At the r²SCAN on PBEsol geometries level, bromine atoms randomly occupying aluminum lattice sites in Al (Fm-3m, cubic) (2.9 per 100 lattice sites) (remark: many defects may have changed form on relaxing) shows an approximate Al share of the projected DOS at the Fermi level of 95 % and an approximate Br share of the projected DOS at the Fermi level of 5 %.
At the r²SCAN level, a Ga atom (bonded to 4 O; to 5 O without the defect; 2.41 Å from the defect) at an O vacancy (charge +2; the missing O was bonded to 3 Ga; nearest metals Ga at 2.2 Å, Ga at 2.4 Å, Ga at 2.5 Å, Ga at 2.5 Å and Ga at 2.8 Å) in non-crystalline Ga-Zn oxide of metal composition Ga:Zn = 5:1 (remark: not checked against measurements; a learned potential made the glass; includes a lasting rearrangement of the glass; without the cell's charged background, about 0.2 eV higher per unit of positive charge; with the core hole its sign may differ) shows an initial-state Ga 1s binding energy relative to the average for gallium in the defect-free film of 0.16 eV and a Ga 1s binding energy shift without final-state effects, relative to the same atom in the absence of the defect of 0.04 eV.
At the r²SCAN on r²SCAN+rVV10 geometries level, a Cl atom (bonded to Si of the surface; one of 2 alike) of reacted PCl3 (split into P (on Co and Si), 2 × Cl (on Si) and Cl (on Co and Si)) on clean CoSi2(111) surface with Si–Co–Si trilayer termination (coverage 0.91 per nm²) (remark: other products may be lower) shows a ground-state Bader charge of Cl of -0.73 e, a QTAIM charge of Cl in the presence of the core hole, including the hole's charge of -0.07 e, a change in adsorbate Bader electron population from the ground state to the core-hole state (overestimates electron transfer) of 0.42 and a range of initial-state Cl 2p3/2 core-level shifts among like atoms (max − min) of 0.22 eV.
At the HSE06 ΔSCF level, an Al atom (bonded to 5 O at 1.79 to 2.12 Å; bonded to the added O; 2.7 Å into the amorphous Al2O3 from the interface) at interstitial O (charge 0; 2.9 Å into the amorphous Al2O3 from the interface) in a stack of a-Al2O3/a-InGa3Zn2O8 stack (remark: atoms' shifts narrowly missed their lab check; one small model of the interface; includes a wider rearrangement of the stack; the frozen core made Al's shifts 12% off in test molecules) shows an Al 2p core-level shift with respect to the mean binding energy in the interior of a-Al2O3 without the defect of -0.07 eV.
At the PBEsol level, wurtzite AlN with B on 4.17% of the cation sites and Y on 4.17% of the cation sites (stress-free, one quasi-random Al44B2Y2N48 cell, uniform polarization reversal through the layered hexagonal structure) (remark: the same calculation in r2SCAN+rVV10 missed its lab check; real films switch at far lower fields) shows an E_c,int from the path's maximum slope, forward direction of 28.7 MV/cm and an intrinsic E_c from the steepest slope of the path (backward) of 29.2 MV/cm.
According to r²SCAN on r²SCAN+rVV10 geometries, a C atom (in C12H33HfN4; bonded to 3 H and N; one of 4 alike) of reacted Hf(NEtMe)4 (turned into C12H33HfN4 (with H from the slab, on O)) on amorphous HfO2 with 6.7 OH groups/nm² (coverage 0.42 per nm²) (remark: one small patch, and a learned potential made the glass; other products may be lower) has a ground-state Bader charge of C of 0.39 e, a QTAIM charge of C in the presence of the core hole, including the hole's charge of -0.77 e, a change in adsorbate Bader electron population from the ground state to the core-hole state (overestimates electron transfer) of 0.09 and a range of initial-state C 1s core-level shifts among like atoms (max − min) of 0.47 eV.
At the r²SCAN on HSE06 geometries level, a nearest-neighbor Ga_Zr–Si_Zr pair in baddeleyite (O2Zr) (charge 0, spin 1/2, about C1 symmetry, nucleus: Zr with 7 O at 2.06 to 2.22 Å, 2.22 Å from the atom with the most spin) (remark: a lower, rearranged state exists; the isotropic part lacks core polarization; in a test radical the isotropic part was over 25% off the all-electron value) shows a b(⁹¹Zr) (axial hf coupling, A∥ = a + 2b) of 0.69 MHz.
At the r²SCAN-D4//ωB97X-D3(BJ) level, a gas-phase ligand-exchange intermediate (reactants HfI4 + Al(C2H5)3, products Hf(C2H5)I3 + Al(C2H5)2I) (singlet, with both the old and the new bonds) (remark: not checked against measurements) shows a H(298 K) − ΣH(free reactants, 298 K) of -66.5 kJ mol⁻¹.